DFT results

SevenNet-l3i5 (machine-learned potential) gives CoCuAl2 (P4/mmm) (at 4 GPa) (remark: doubtful: it relaxed to a cell whose proportions differ from the given one's by over 8%) a lowest optical phonon at the zone centre (negative if imaginary) of 131.8 cm⁻¹. SevenNet-l3i5 (machine-learned potential) gives MgScInC (P-6m2) a lowest optical phonon at the zone centre (negative if imaginary) of 36.03 cm⁻¹.